DFT results

HSE06 ΔSCF on r²SCAN+rVV10 geometries predicts that a surface Ga atom (bonded to 2 As, and to 2 F of the adsorbate; 0.5 Å below the adsorbate-free surface's top heavy atom) beside reacted ClF3 (split into Cl (on As), F (on As) and 2 × F (on Ga)) on bare GaAs(110) (coverage 0.74 per nm²) (remark: its lab check passed, but had no case like this; other products may be lower) has a ΔBE(Ga 2p3/2) vs. the substrate peak of 0.46 eV.